Calculated properties

crystal & symmetry & method & reflectance (450 nm) [%] & reflectance (550 nm) [%] & reflectance (633 nm) [%] & reflectance (650 nm) [%] \\
\hline
HfCuAgZn & F$\bar{4}$3m & r2SCAN & 36 & 39 & 59 & 60 \\